Computed values

According to DFT-r2SCAN, K6Mg3As4S12 [I-43d, cubic] (temperature: 300) has a phonon thermal conductivity κ_ph in the direction where it is highest, from the Boltzmann equation with r2SCAN at 300 K of 0.37 W m-1 K-1, a κ_L (avg., isotopically pure, 300 K, r2SCAN-BTE) of 0.37 W m-1 K-1, a τ_4ph⁻¹/τ_tot⁻¹ for heat-carrying modes (r2SCAN-BTE, T = 300 K) of 18.9 %, a r2SCAN BTE mean free path Λ_50 at 50% thermal conductivity accumulation at 300 K of 10.2 nm, an aa component of the lattice thermal conductivity tensor at 300 K (BTE with r2SCAN force constants) of 0.37 W m-1 K-1 and a component of the lattice thermal conductivity tensor along b at 300 K (DFT-r2SCAN, BTE) of 0.37 W m-1 K-1.

At the DFT-r2SCAN level, Al2C [R-3m] shows a net magnetic moment μ of 0.0 Bohr magnetons per atom.

At the r2SCAN+U level, Mg9HfV3O14 [Pm, monoclinic] shows a largest atom-resolved magnetic moment of 2.19 μB, a saturation magnetization of 0.00 T and an energy of the lowest non-ferromagnetic order relative to the ferromagnetic state of -271 meV per magnetic atom.

At the r2SCAN+rVV10 level, Mg3VSe4 [Pm-3m] shows a formation energy from the elements of -1.3 eV/atom.

At the DFT-r2SCAN level, a (0001)-oriented Sc2Ti5Ge2N10 surface [P-3m1, trigonal] shows an electron work function of 5.2 eV.

According to r2SCAN+rVV10, NaC4 [P-1, triclinic] has an average volume per atom of 15 Å^3/atom.

According to r2SCAN+U, La3Mo2O10 [P1, triclinic] has a shear modulus G of 48 GPa and a Young modulus of 124 GPa.

According to r2SCAN's bands fitted to HSE06's (with spin-orbit coupling), half-Heusler ScPdBi [F-43m, cubic] (temperature: 300, bands: hse06, carriers: holes, doping: 19) has a bandgap of the input band structure (HSE06 with SOC) of 0.24 eV.

According to DFT-r2SCAN, LiBaIrF6 [P21/c, monoclinic] has a bulk modulus B of 34 GPa.

According to r2SCAN+rVV10, the (11-2) surface of Cd5P2I4 [Cm] has a surface energy per unit area of 0.3 J/m^2.

According to DFT-r2SCAN, CdZn2Sb3 [Pnnm, orthorhombic] has a volumetric mass density of 6.15 g/cm^3, an E_hull (compound itself excluded from the hull) of 19 meV/atom and a cohesion energy of 2.01 eV/atom.

At the r2SCAN+rVV10 level, BeSeO4 [P3121] shows a volumetric mass density of 3.71 g/cm^3, an E_hull (compound itself excluded from the hull) of -57 meV/atom and a cohesion energy of 4.46 eV/atom.

According to r2SCAN+rVV10, Ge5P12Se5 [P21/m, monoclinic] has a calculated smallest direct bandgap minus fundamental bandgap of an isolated layer of 0.10 eV, an IP of the freestanding monolayer of 5.88 eV, a vacuum level offset ΔE_vac between the two sides of an isolated layer of 0.00 eV, a calculated bandgap difference ΔE_g (isolated layer minus bulk crystal) of 1.18 eV and a net sheet magnetisation of a free-standing layer of 0 μB per nm².

At the DFT-r2SCAN level, the (131) surface of TlBaCu4Se4 [Cmmm] shows an electron work function of 4.5 eV.

At the DFT-r2SCAN level, chalcopyrite BeGeAs2 shows a r2SCAN high-frequency relative permittivity of 11.13.

At the HSE06, on the structure from r2SCAN, of the electrons alone, at long wavelengths level, Gd2Te2O7 [Fd-3m, cubic] shows a HSE06 birefringence of 0.000 and a n_HSE06 of 2.449.